First-principles data

r2SCAN+rVV10 run on Y4SnBi3 (Pm-3m, cubic) finished: N(E_F) = 0.28 per eV per atom